{"formula": "C", "sg": "Fd-3m", "case": "Sc on C's site, net spin 1 μB at charge 0 and 0 μB at charge -1", "xc": "DD-r2SCAN", "remark": "a lower electronic state was found; such values missed their lab check", "reorganisation energy λ for q = 0, starting at the q = -1 equilibrium geometry [eV]": 0.54, "Huang–Rhys factor S for relaxation in charge state 0 from the geometry of charge state -1": 15, "effective phonon energy ħΩ in charge state 0, along the 0/-1 configuration coordinate [meV]": 35, "reorganisation energy λ for q = -1, starting at the q = 0 equilibrium geometry [eV]": 0.43, "Huang–Rhys factor S for relaxation in charge state -1 from the geometry of charge state 0": 18, "effective phonon energy ħΩ in charge state -1, along the 0/-1 configuration coordinate [meV]": 24}
{"formula": "beta-Ga₂O₃", "sg": "C2/m", "case": "P_O defect, O site type: 3 × Ga at mean 1.91 Å, spin polarization 0 μB at q = +3 and 1 μB at q = +2, metastable minimum used for q = +3", "xc": "r²SCAN", "remark": "it has rearranged away from the named sites; one charge is never the lowest (negative U); such values missed their lab check", "reorganisation energy λ for q = +3, starting at the q = +2 equilibrium geometry [eV]": 2.14, "Huang–Rhys factor S for relaxation in charge state +3 from the geometry of charge state +2": 33, "effective phonon energy ħΩ in charge state +3, along the +3/+2 configuration coordinate [meV]": 63, "effective phonon energy ħΩ in charge state +2, along the +3/+2 configuration coordinate [meV]": 34}
{"formula": "baddeleyite-type HfO₂", "case": "F_O–Ti_Hf complex, O site type: 3 × Hf at mean 2.08 Å, spin polarization 0 μB at q = +1 and 1 μB at q = 0, metastable minimum used for q = 0", "xc": "HISS", "remark": "such values missed their lab check", "reorganisation energy λ for q = +1, starting at the q = 0 equilibrium geometry [eV]": 1.17, "Huang–Rhys factor S for relaxation in charge state +1 from the geometry of charge state 0": 21, "effective phonon energy ħΩ in charge state +1, along the +1/0 configuration coordinate [meV]": 51, "reorganisation energy λ for q = 0, starting at the q = +1 equilibrium geometry [eV]": 1.23, "Huang–Rhys factor S for relaxation in charge state 0 from the geometry of charge state +1": 23, "effective phonon energy ħΩ in charge state 0, along the +1/0 configuration coordinate [meV]": 48}
{"formula": "theta-Al₂O₃", "sg": "C2/m", "case": "Vac_O defect, 3-fold Al-coordinated O site, mean distance 1.83 Å, total magnetic moment 0 μB for q = +2 and 1 μB for q = +1", "xc": "DD-r2SCAN", "remark": "one charge is never the lowest (negative U); such values missed their lab check", "reorganisation energy λ for q = +2, starting at the q = +1 equilibrium geometry [eV]": 2.57, "reorganisation energy λ for q = +1, starting at the q = +2 equilibrium geometry [eV]": 2.35}
{"formula": "hafnium zirconium oxide HfZrO₄", "sg": "Pc", "case": "Y_Zr–Vac_O complex, O site, 1 Hf + 2 Zr neighbours at a mean 2.11 Å, net moment 1 μB at charge +2 and 0 μB at charge +1", "xc": "r²SCAN", "remark": "one charge would lose its carrier to a band; from an extrapolated curve; such values missed their lab check", "reorganisation energy λ for q = +2, starting at the q = +1 equilibrium geometry [eV]": 0.88, "Huang–Rhys factor S for relaxation in charge state +2 from the geometry of charge state +1": 30}
{"formula": "4H-SiC", "sg": "P63mc", "case": "B on Si's site next to Mg on Si's site, on the quasi-cubic site of Si and the quasi-cubic site of Si, net spin 1 μB at charge -2 and 0 μB at charge -3, in a metastable form at charge -3", "xc": "HSE", "remark": "the pair isn't bound at some charges; such values missed their lab check", "reorganisation energy λ for q = -2, starting at the q = -3 equilibrium geometry [eV]": 0.41, "Huang–Rhys factor S for relaxation in charge state -2 from the geometry of charge state -3": 5.3, "effective phonon energy ħΩ in charge state -2, along the -2/-3 configuration coordinate [meV]": 69, "reorganisation energy λ for q = -3, starting at the q = -2 equilibrium geometry [eV]": 0.44, "Huang–Rhys factor S for relaxation in charge state -3 from the geometry of charge state -2": 5.4, "effective phonon energy ħΩ in charge state -3, along the -2/-3 configuration coordinate [meV]": 75}
{"formula": "α-quartz SiO₂", "sg": "P3₂21", "case": "N_O–Fᵢ complex, total magnetic moment 0 μB for q = 0 and 1 μB for q = -1", "xc": "DD-r2SCAN", "remark": "a lower electronic state was found; such values missed their lab check", "reorganisation energy λ for q = 0, starting at the q = -1 equilibrium geometry [eV]": 4.03}